Computed values

Within HSE, Sc2AlF9 (space group P-3m1) (remark: doubtful: it includes the strain energy of another functional's geometry) is found to have an energy of mixing from AlF3 and ScF3 in the Pm-3m structure of -0.538 meV/atom.